DD-PBE0 + transition-state theory with r2SCAN prefactors predicts that O vacancy in amorphous In–Zn–O with a cation ratio In:Zn of 1:1 (N = 162 atoms, sample 4) (remark: a learned potential made the glass; not checked against measurements; the highest saddle's energy is only estimated) has an effective activation energy of defect diffusion, charge state +2, 100 to 400 °C of 1.42 eV and a base-10 logarithm of the diffusivity prefactor D0 in cm²/s in the +2 charge state, 100–400 °C of -1.6.